[rev-vdW-DF2//r²SCAN+rVV10] hydroxylated monoclinic ZrO2(-111), with 4.5 bridging OH per nm², reaction [C4H11O3P]* + Ru(tmm)(CO)3 → [C4H11O3P]Ru(tmm)(CO)2* + CO (Ru(tmm)(CO)3 = tricarbonyl(trimethylenemethane)ruthenium) at a full inhibitor layer of butylphosphonic acid (bound by BuPO3H2 + OH* → PC4H10O3* + H2O; 4.5 per nm²), less one molecule per cell,, 1.33 nm² cell (remark: not checked against measurements; from a constrained structure, not a true saddle; the reference layer relaxed to a lower form): transition-state level, with the zero of energy at the separated reactants = 1.99 eV, activation energy from the adsorbed state = 2.45 eV